formula, space group, system, functional, result
Sn2CuSr, "Cmcm, orthorhombic", -, r2SCAN meta-GGA, ρ 6.33 g cm⁻³; energy relative to the most stable decomposition products -7 meV atom⁻¹; cohesive energy 3.52 eV per atom; DOS at the Fermi level 0.33 per eV per atom
Li2SbBr4, I4/mmm, -, DFT (PBE), ρ 3.90 g cm⁻³; energy relative to the most stable decomposition products 153 meV atom⁻¹; cohesive energy 2.62 eV per atom; DOS at the Fermi level 0.15 per eV per atom
L12 TiZn3, Pm-3m, -, r2SCAN meta-GGA, ρ 6.94 g cm⁻³; energy relative to the most stable decomposition products 2 meV atom⁻¹; DOS at the Fermi level 0.75 per eV per atom
Bi2Ni2TiMg, "I-42d, tetragonal", -, r2SCAN+rVV10, conduction-band density of states effective mass 3.07 m_0; minimum directional electron effective mass 0.81 m_0; largest principal value of the conduction-band effective mass tensor 4.26 m_0; energy separation to the next conduction band at the CBM 0.08 eV; hole DOS mass 0.83 m_0; lowest hole effective mass in any crystal direction 0.67 m_0
Zr3GeO8, "I-42m, tetragonal", -, r2SCAN meta-GGA, "wave-like tunneling fraction of the lattice thermal conductivity at 300 K from the Boltzmann transport equation with r2SCAN 11 %; ratio of maximum to minimum directional lattice thermal conductivity at 300 K from the Boltzmann transport equation with the r2SCAN functional 1.31; worst-direction phonon thermal conductivity k_ph at 300 K (Boltzmann transport, r2SCAN) 3.72 W/(m K); average phonon linewidth-to-frequency ratio at 300 K from the Boltzmann transport equation with r2SCAN 2.3 %; lattice thermal conductivity along the most conductive direction at 300 K (BTE, r2SCAN) 4.86 W/(m K); thermal-conductivity-weighted median phonon mean free path at 300 K from r2SCAN BTE calculations 9.9 nm"
ZrI, P4/nmm, -, r2SCAN+rVV10, calculated E_gap 0.00 eV
InCu2Sr, "R-3m, rhombohedral", -, r2SCAN meta-GGA, spectral bandwidth of optical hyperbolicity 0.30 eV; CIELAB chroma 10; lightness in CIE L*a*b* colour space 79; CIE a* 5; colour coordinate b* 8; minimum plasma frequency over polarization directions 2.73 eV
AcMgGeH, P-6m2, -, HSE06 hybrid DFT, cell volume per atom 20.3 Å³/atom
Al2ReV2Si4, "C222, orthorhombic", -, r2SCAN meta-GGA, ΔH_f -0.42 eV per atom
Sc2BeS4, "P-3m1, trigonal", -, r2SCAN meta-GGA, ρ 2.80 g cm⁻³; energy relative to the most stable decomposition products 104 meV atom⁻¹; cohesive energy 5.20 eV per atom
CuLu2AgSe4, "P3m1, trigonal", -, "a calculation of effective masses (r2SCAN on HSE06's structure, without spin-orbit coupling)", ⟨m_h*⟩ 0.727 m_0; conduction-band density of states effective mass 4.001 m_0; minimum directional electron effective mass 0.481 m_0; energy separation to the next conduction band at the CBM 0.23 eV; hole DOS mass 1.321 m_0; lowest hole effective mass in any crystal direction 0.573 m_0
Rb2Br3ClF2, "I4mm, tetragonal", -, HSE06 with spin-orbit coupling, calculated E_gap 3.06 eV
Ac4Rh3, I-43d, -, r2SCAN meta-GGA, net magnetic moment μ 0.00 μB per atom
Rh3Lu, "Pm-3m, cubic", "wavelength: 633, thickness: 10", DFT (PBEsol), minimum plasma frequency over polarization directions 5.82 eV; optical transmission window width above the lowest-energy plasmon 0.00 eV; reflectance at 633 nm 76 %; plasmonic quality factor −ε_1/ε_2 at 633 nm 0.93; lightness in CIE L*a*b* colour space 90; CIE a* -2
In6Ba, "R-3m, rhombohedral", -, r2SCAN meta-GGA, net magnetic moment μ 0.00 μB per atom
B8S15, Cm, -, r2SCAN meta-GGA, calculated E_gap 2.73 eV